Simulation summary

Q: What does r2SCAN+rVV10 give for Y₆MgSe₈ in Fm-3m, #225?
A: The 400–700 nm absorption cross section per volume of a sphere in water in the small-particle limit is 13 μm²/μm³ and the 700–1350 nm absorption cross section per volume of a sphere in water in the small-particle limit is 29 μm²/μm³.

Task: estimate the r2SCAN result for Zr₃Pd₂PtAl₃ in P-62m, #189.
Answer: 400–700 nm absorption cross section per volume of a sphere in water in the small-particle limit 14 μm²/μm³ and 700–1350 nm absorption cross section per volume of a sphere in water in the small-particle limit 3.6 μm²/μm³